When Be2ZnCd3Se6 [P1] is calculated with SevenNet-0+D3(BJ) (machine-learned potential), the formation energy from the elements is -0.6 eV/atom.